Simulation summary

| compound | space group | case | functional | local magnetic moment on Mg [μB] | relaxation volume [Å³] | shortest Mg-B interatomic distance [angstrom] | shortest Mg-Zr interatomic distance [angstrom] |
|---|---|---|---|---|---|---|---|
| ZrB2 | P6/mmm | added Mg atom, having taken the site of one B, which it pushed off | DFT-r2SCAN | 0 | 26.1 | 2.08 | 2.64 |